The band of the symmetric Si-O stretch of O bonded to C and Si (mixed with the skeletal bend at Si bonded to C and three O; one mode per cell) at the reacting site after the step O-H* + SiPh(OMe)3 → O-SiPh(OMe)2* + MeOH on amorphous SiO2 with 4.1 OH per nm² (1.5 nm² cell) was studied in GGA-PBEsol (remark: one small patch, and a learned potential made the glass; the product may have lower forms), where its mean length of the stretching bonds equals 1.660 Å.
The band of the O-H stretch of OH bonded to two Al (one mode per cell) at the reacting site after the step O-H* + SiH3(NSi2H6) → O-SiH3* + disilazane on hydroxylated (0001) surface of α-Al2O3 at a bridging OH coverage of 15.3 nm⁻² (1.4 nm² surface cell) was studied in rev-vdW-DF2 (remark: the product may have lower forms), where its mean length of the stretching bonds equals 0.971 Å.
The band of the symmetric Ge-H stretch of GeH3 bonded to Ge (one mode per cell) at the reacting site after the step GeH4(g) → GeH3* + H* (at two bonded surface atoms (bare Ge and bare Ge)) on otherwise hydrogen-covered germanium (110) face (1.4 nm² surface cell) was studied in GGA-PBEsol (remark: the product may have lower forms), where its mean length of the stretching bonds equals 1.539 Å.
The band of the antisymmetric Hf-Cl stretch of Cl bonded to Hf (2 modes per cell) at the reacting site after the step Si-H* + HfCl4 → Si-HfCl3* + HCl on Si(110), with one H on each top Si atom (1.3 nm² cell) was studied in GGA-PBEsol (remark: the product may have lower forms), where its mean length of the stretching bonds equals 2.295 Å.
Within GGA-PBEsol, the band of the S-H stretch of SH bonded to three Zn (2 modes per cell) on ZB ZnS(110) at a coverage of 1 H2S per top-layer Zn (2/3 as H2S*, 1/3 as SH* + H*) (1.2 nm² surface cell) is found to have a mean length of the stretching bonds of 1.369 Å.
Within GGA-PBEsol, the band of the symmetric Ru-O stretch of O bonded to three Ru (2 modes per cell) at the reacting site after the step O2 → O* + O* (O2 dissociates at its O-O bond) on clean Ru(0001) (1.0 nm² surface cell) (remark: the product may have lower forms) is found to have a mean length of the stretching bonds of 1.985 Å.
Within GGA-PBEsol, the band of the antisymmetric N-H stretch of hydrogen-bonded NH2 bonded to Si (one mode per cell) on amorphous Si3N4 with 4.3 NH2 and 4.3 NH per nm² (1.2 nm² cell) (remark: one small patch, and a learned potential made the glass) is found to have a mean length of the stretching bonds of 1.019 Å.
The band of the Si-H stretch of SiH bonded to three Ge (mixed with the Si-H stretch of SiH bonded to two Ge and Si; one mode per cell) at the reacting site before the step Si-H* + Hf(NMe2)4 → Si-Hf(NMe2)3* + HNMe2 on Si0.5Ge0.5(100)-(2×1), with one H on each dimer atom (1.2 nm² cell) was studied in rev-vdW-DF2 (remark: one random arrangement of the alloy), where its mean length of the stretching bonds equals 1.505 Å.
The band of the O-H stretch of hydrogen-bonded OH bonded to two Zr (3 modes per cell) on ZrO2(-111) (monoclinic, hydroxylated, terminal OH 2.3/nm², bridging OH 2.3/nm², H2O 2.3/nm²) (1.3 nm² surface cell) was studied in r²SCAN+rVV10, where its mean length of the stretching bonds equals 0.976 Å, its Cartesian force constant between the bond's two atoms (along the bond) equals 43.3 eV/Å² and its hydrogen-bond length from H to O equals 2.13 Å.
Within rev-vdW-DF2, the band of the Mo-C stretch of C bonded to Mo and O (one mode per cell) at the reacting site after the step Mo(CO)6 → Mo(CO)5* + CO on hydroxylated monoclinic HfO2(-111) with terminal and bridging OH densities of 2.3 and 2.3 nm⁻² respectively (1.3 nm² surface cell) (remark: the product may have lower forms) is found to have a mean length of the stretching bonds of 1.978 Å.
Within r²SCAN+rVV10, the band of the antisymmetric N-H stretch of weakly hydrogen-bonded NH2 bonded to Al (3 modes per cell) at the reacting site after the step N-H* + HfCl4 → N-HfCl3* + HCl on AlN(10-10) with all Al on-top sites singly occupied by NH2 and all N on-top sites by H (0.9 nm² surface cell) (remark: the product may have lower forms) is found to have a mean length of the stretching bonds of 1.014 Å and a hydrogen-bond length from H to Cl or N of 2.61 Å.
Within r²SCAN+rVV10, the band of the N-H stretch of hydrogen-bonded NH3 bonded to Ga (the 2nd highest in wavenumber of 3 such; 3 modes per cell) on GaN(0001) with 0.75 ML NH2 and 0.25 ML NH3 on the top-layer Ga atoms (1.0 nm² surface cell) (remark: the slab has an unscreened polarization field) is found to have a mean length of the stretching bonds of 1.036 Å, a Cartesian force constant between the bond's two atoms (along the bond) of 33.4 eV/Å² and a hydrogen-bond length from H to N of 2.04 Å.
The band of the symmetric C-H stretch of CH3 bonded to Si (3 modes per cell) at the reacting site after the step C-H* + SiMe3(NMe2) → C-SiMe3* + HNMe2 on H/diamond(111) (one H on each outermost C) (0.9 nm² surface cell) was studied in GGA-PBEsol (remark: the product may have lower forms), where its mean length of the stretching bonds equals 1.105 Å.
Within r²SCAN+rVV10, the band of the Si-Si stretch of SiH2 bonded to Si (one mode per cell) at the reacting site after the step Si2H6(g) → Si2H5* + H* (at the two atoms of one dimer (bare Si and bare Si)) on clean Si0.75Ge0.25(001)-2×1 (2.4 nm² surface cell) (remark: the product may have lower forms) is found to have a mean length of the stretching bonds of 2.348 Å, a Cartesian force constant between the bond's two atoms (along the bond) of 9.2 eV/Å² and a share of the named motion in the band of 69 %.
The band of the symmetric C-H stretch of CH2 bonded to C and S (one mode per cell) at the reacting site after the step EtSH → SEt* + H* (EtSH dissociates at a bond to H) on bare Cu(111) (0.9 nm² cell) was studied in GGA-PBEsol (remark: the product may have lower forms), where its mean length of the stretching bonds equals 1.108 Å.